First-principles data

We ran r2SCAN+rVV10 on hexagonal Cs₂Mo₃As₃ (cesium molybdenum arsenide) in P6̄m2, hexagonal and found that its lightness (L*) is 71, its CIELAB a* is 2, its CIELAB b* is 0.00 and its C* value in CIELAB color space is 2.